Calculated properties

Cl substituting for Al at the Σ9 (221)[1-10] symmetric tilt grain boundary in CsCl-type RuAl, 1.25 solute atoms per nm² by DFT (PBEsol) (remark: not checked against measurements) => segregation energy at the most favourable site relative to the corresponding bulk RuAl site, negative if bound -0.87 eV